formula, space group, system, theory, remark, ionization energy [eV]
Zn3Se2S(010), No. 9, "Zn2SeS termination above Zn2Se2, from the bulk band edges", DFT-r2SCAN, -, 5.96
CuNi2(PO4)2, P21/c, "(010) surface, ending in O (out of PO2) over PO (out of PO2), Ni, O, O, Cu, O, O, Ni and PO2, from the bulk band edges", DFT-HSE06, -, 10.76
V4SrO10(010), No. 2, "VO2 termination above O, from the bulk band edges", r2SCAN+U, -, 5.81
C18H30CdN4O6S2, P-1, "(110) surface, ending in H (out of C3H) over H, H (out of CNH), C (out of CH), H, half a plane of H, H (out of CH), CN (out of CNH), CH, 2 H, OH3, 3 C (out of C3H) and C, from the bulk band edges", r2SCAN+rVV10, -, 5.10
LaY3Se6, P21/m, "(001) surface, ending in Se over YSe, from the bulk band edges", r2SCAN+rVV10, -, 5.00
Zr3Gd4O12(01-2), No. 2, "2 O termination above O, from the bulk band edges", DFT-r2SCAN, -, 6.41
Bi2Ba3Se6(001), No. 12, "Se termination above Ba, from the bulk band edges", DFT-HSE06, -, 5.23
Ruddlesden-Popper Zn2K3F7(001), -, "F termination above K, from the bulk band edges", DFT-HSE06, -, 6.97
TaAgK2S4(010), No. 70, "2 S termination above K2AgTa, from the bulk band edges", DFT-HSE06, -, 6.20
In7AlP8, F-43m, "(110) surface, ending in P over In4P2, from the bulk band edges", r2SCAN+rVV10, -, 5.45
Ba3BO3As(10-13), No. 194, "half a layer of As termination above BaO3, from the bulk band edges", DFT-r2SCAN, -, 3.26
MgCaSi(100), No. 62, "Ca termination above Mg, from the bulk band edges", DFT-r2SCAN, -, 2.01
Zn2SrF6(110), No. 12, "F termination above F and Zn, from the bulk band edges", DFT-r2SCAN, -, 7.92
Tl2Cd3Sb3(100), No. 12, "TlSb termination above Tl, from the bulk band edges", DFT-HSE06, -, 4.08
RuBa2F8(110), No. 12, "F termination above Ba, from the bulk band edges", DFT-HSE06, -, 6.71
RuDySr2O6(010), No. 14, "O termination above O and Sr, from the bulk band edges", DFT-r2SCAN, 4f levels left out, 5.56